Simulation summary

Calculations on LuPd2Si (Pnma) (r2SCAN structure, axes c < b < a) with r2SCAN with spin–orbit coupling yield a ballistic conductance per area (across the (001) plane) of 0.195 ×10¹⁵ S/m², a ballistic conductance per area (across the (100) plane) of 0.220 ×10¹⁵ S/m², a ballistic conductance per area (across the (010) plane) of 0.345 ×10¹⁵ S/m², a ballistic conductance per area (across the (110) plane) of 0.281 ×10¹⁵ S/m², a ballistic conductance per area (across the (101) plane) of 0.212 ×10¹⁵ S/m² and a ballistic conductance per area (across the (011) plane) of 0.253 ×10¹⁵ S/m².
With ωB97M-V//ωB97X-D3(BJ), we obtain for gaseous SiH2(C2H4) (name: (ethylene)dihydridosilicon) (remark: the ion is at best metastable) a Si 3p share of the extra electron's orbital in the rearranged anion of 55 %, a C 2p share of the extra electron's orbital in the rearranged anion of 34 %, a Si 3s share of the extra electron's orbital in the rearranged anion of 6 % and a root-mean-square radius of the extra electron's orbital in the rearranged anion of 2.4 Å.
Calculations on the reaction CCHCHC* + O* → CCHCC* + OH* on Mo(110) with optB88-vdW//rev-vdW-DF2 (remark: not checked against measurements) yield a reaction energy (each species adsorbed separately) of 1.17 eV.
With PBEsol ΔSCF on r2SCAN+rVV10 geometries, we obtain for a surface N atom (bonded to 2 H and Si, and to B of the adsorbate; donating 2 H bonds to N; 0.1 Å below the adsorbate-free surface's top heavy atom) beside intact adsorbed BCl3 on Si3N4(0001) (β phase, NH2: 6.0 nm⁻², NH: 6.0 nm⁻²) (adsorbate coverage of 0.67 per nm²) (remark: its lab check passed, but had no case like this) a core-level N 1s binding energy (from the vacuum level of the adsorbate-free surface, calibrated to one measured line) of 403.43 eV and a core-level N 1s binding-energy shift (relative to the substrate's own line) of 2.88 eV.
Calculations on the reaction Ru(EtCp)(dmpd) → C14H19Ru* + H* (by C-H scission; Ru(EtCp)(dmpd) = (2,4-dimethylpentadienyl)(ethylcyclopentadienyl)ruthenium) at a full inhibitor layer of bis(dimethylamino)dimethylsilane (bound by SiMe2(NMe2)2 → SiC6H17N2* + ½ H2; 1.9 per nm²) on clean (0001) surface of ruthenium (surface cell area 1.57 nm², p = 10 Pa) with transition-state theory on optB88-vdW//r2SCAN+rVV10 (remark: not checked against measurements; an unconfirmed saddle; the inhibitors move aside, over an unknown barrier; with estimated vibrations) yield a Arrhenius activation energy of the reaction from the adsorbed state (250 °C) of 0.96 eV, a log10 of the rate constant of the reaction from the adsorbed state in s⁻¹ (250 °C) of 4.7, a log10 of the reverse rate constant in s⁻¹ (250 °C) of 6.9 and a log10 of the reaction probability per collision (250 °C) of -6.1.
Calculations on the gas-phase DI channel e⁻ + NbF2Cl → 2e⁻ + NbF2⁺ + Cl with r2SCAN-D4//ωB97X-D3(BJ) (remark: not checked against measurements) yield a thermochemical threshold energy at 0 K of 12.72 eV.
With HSE06 at r2SCAN's lattice, we obtain for an interstitial O atom (O_i) in zinc-blende Si0.5Ge0.5 (F-43m) (ordered phase of the alloy, net charge 0, Cs point symmetry) a bond length O-Si (at the defect, 64-site cell, one k-point) of 1.604 Å.
Calculations on the ligand transfer O* + PCl3 → O-PCl2* + Cl*, which hands Cl to a top Hf atom (originally bonded to 6 O) on m-HfO2(-111), clean surface (surface area of 1.31 nm² per cell) with ωB97M-V//r2SCAN+rVV10 (remark: not checked against measurements; the ligand ends on another atom) yield a reaction energy (from the separated reactants to the product) of -3.08 eV and a reaction energy (from the separated reactants to the product, at the best site found) of -3.20 eV.
Calculations on the reaction [Ni(H2O)6]²⁺ + C6H5N3 ⇌ [Ni(C6H5N3)(H2O)5]²⁺ + H2O in aqueous solution (ligand, in any protonation state: benzotriazole) with r2SCAN-D4/SMD//B3LYP-D4 with no outer waters (remark: the same calculation in ωB97M-V/SMD missed its lab check; the method's mean absolute error on like measurements is 8.8 log units) yield a log10 of the binding constant at 25 °C of 2.3.
With DFT-HSE06, we obtain for a Pb substitutional on C (Pb_C) in β-carborundum a zero phonon line (electron capture at charge +1) of 1.13 eV, a relaxation energy (electron capture at charge +1) of 0.38 eV, a mean phonon energy (electron capture at charge +1) of 78 meV, a lower bound on the Huang Rhys factor (electron capture at charge +1) of 4.8, a classical barrier to nonradiative capture (electron capture at charge +1) of 0.37 eV and an emission peak if radiative (electron capture at charge +1) of 0.75 eV.
With LAK on r2SCAN geometries, we obtain for the 36 Zn atoms in amorphous multicomponent oxide with In, Ga and Zn cations in a mole ratio of 2:1:3 (quenched structure 2, no defects) (remark: such values missed their lab check; a learned potential made the glass) a mean size of the quadrupole coupling C_Q of ⁶⁷Zn (over all) of 19.8 MHz, a mean size of the quadrupole coupling C_Q of ⁶⁷Zn (over the 26 bonded to 4 O) of 19.9 MHz and a mean size of the quadrupole coupling C_Q of ⁶⁷Zn (over the 9 bonded to 5 O) of 19.4 MHz.
Calculations on a Ga atom (bonded to 4 O; 3.46 Å from the defect) at an O vacancy (charge +2; the missing O was bonded to 2 In and 1 Ga; nearest metals In at 2.2 Å, In at 2.2 Å, Ga at 2.3 Å, Ga at 3.5 Å and Ga at 3.5 Å) in amorphous In-Ga mixed oxide with a molar In-to-Ga ratio of 1:1 with DFT-r2SCAN (remark: such values missed their lab check; a learned potential made the glass) yield a quadrupole coupling C_Q of ⁷¹Ga of 17.5 MHz and a field-gradient asymmetry η of 0.79.
Calculations on a Si dangling bond (backed by two Si and one O) near the interface of HfO2 on Si(001) (0.5 Å into the Si from interface 1, the upper (001) face of Si against HfO2) with TASK (remark: one site in one model; shallow levels aren't counted) yield a stable charge with the Fermi level at the VBM of Si of 0.00 e and a stable charge with the Fermi level at the CBM of Si of -1 e.
With DFT-r2SCAN, we obtain for Co migration by the interstitial mechanism in Ta2AlC (P63/mmc) a magnetic moment of Co (in the lowest state) of 0.0 μB, a relaxation volume (in the lowest state) of 7.0 Å³, a shortest Co-Al distance (in the lowest state) of 2.17 Å and a shortest Co-Ta distance (in the lowest state) of 2.80 Å.
With r2SCAN+rVV10, we obtain for wurtzite-structure Al0.75Sc0.25N with 2.08% of its cation sites occupied by Lu (fully relaxed Al35Sc12LuN48 supercell, one special quasi-random structure) a mean Born effective charge of Al (perpendicular to c) of 2.61 e, a mean Born effective charge of Al (along c) of 2.74 e, a mean Born effective charge of Sc (perpendicular to c) of 2.99 e, a mean Born effective charge of Sc (along c) of 3.25 e, a mean Born effective charge of Lu (perpendicular to c) of 2.84 e and a mean Born effective charge of Lu (along c) of 2.95 e.
Calculations on interstitial Cu in amorphous SrTiO3 (E_F halfway between the valence and conduction band edges) with r2SCAN+rVV10 on r2SCAN geometries (remark: not checked against measurements; a learned potential made the glass) yield a most stable charge state of 1 e.
Calculations on (Zn, Zr) co-doped layered hexagonal AlN with 16.7% Zn and 16.7% Zr on the cation sites, layers held flat (fully relaxed Al32Zn8Zr8N48 supercell, one special quasi-random structure) with DFT (LDA) (remark: the same calculation in HSE06 missed its lab check) yield a calculated band gap (counting any defect levels) of 0.46 eV.
Calculations on an interstitial F atom (F_i) in ZB gallium monoarsenide with r2SCAN with HSE06 band edges (remark: a lower state may be missing; spin-orbit coupling matters here, and is left out; a charge may not be stable) yield a transition level above valence band (+1/-1) of 0.10 eV and a transition level below conduction band (+1/-1) of 1.26 eV.
Calculations on the reaction TiCp(NH)Cl* → Ti(HCl)CpN* on N/Ti-terminated TiN(100) with RPBE//rev-vdW-DF2 (remark: probably too high; only an estimate, as no saddle converged; the top lies below the separated reactants or products) yield an activation barrier from the adsorbed reactant of 2.98 eV.
Calculations on the reaction H(g) + Br* → HBr(g) (abstraction by a radical) at a surface Si atom on Br-terminated Si(001)-(2×1) (A = 2.36 nm² per surface cell) with transition-state theory on HSE06-D3(BJ)//r2SCAN+rVV10 (remark: r2SCAN+rVV10 missed its lab check on barriers) yield a log10 of the rate of crossing the barrier in s⁻¹ (from the gas at 1 Torr, per free site, 400 °C) of 4.5, a log10 of the rate of crossing the barrier in s⁻¹ (from the gas at 1 Torr, per free site, 600 °C) of 4.9, a log10 of the rate of crossing the barrier in s⁻¹ (from the gas at 1 Torr, per free site, 800 °C) of 5.1 and a log10 of the rate of crossing the barrier in s⁻¹ (from the gas at 1 Torr, per free site, 1000 °C) of 5.2.
Calculations on gaseous CaH (name: calcium monohydride) with r2SCAN-D4//ωB97X-D3(BJ) (remark: not checked against measurements) yield a vertical ionization energy of 5.65 eV, an adiabatic ionization energy of 5.60 eV, a vertical electron affinity of 0.71 eV, an adiabatic electron affinity of 0.73 eV and an anion vertical detachment energy of 0.76 eV.
With HSE06 on r2SCAN geometries (VASP), we obtain for the He interstitial at a (110) APB in cubic GaSb (gallium(III) antimonide) (F-43m) (in the q = 0 charge state) (remark: not checked against measurements) a segregation energy (on the lowest site in the fault, negative if bound) of 0.026 eV and a segregation energy (on the lowest site near the fault, negative if bound) of -0.012 eV.
With DFT-HSE06, we obtain for wurtzite-structure AlN with 33.3% of its cation sites occupied by Lu (fully relaxed Al32Lu16N48 supercell, one special quasi-random structure) (remark: the same calculation in r2SCAN+rVV10 missed its lab check) an optical permittivity perpendicular to c of 4.78 and an optical permittivity along c of 4.95.
Calculations on an Al atom (bonded to 4 O at 1.73 to 1.78 Å; 4.8 Å from the defect's centre; 0.9 Å into the amorphous Al2O3 from the interface) at interstitial H (charge -1; 0.5 Å into the amorphous Al2O3 from the interface) in a stack of bilayer of a-Al2O3 on top of a-SiO2 with PBEsol ΔSCF on HSE06 geometries (remark: atoms' shifts narrowly missed their lab check; one small model of the interface; includes a wider rearrangement of the stack; the frozen core made Al's shifts 12% off in test molecules) yield a final-state (screening) part of the Al 2p shift (relative to the mean line inside the amorphous Al2O3 without the defect) of 0.17 eV.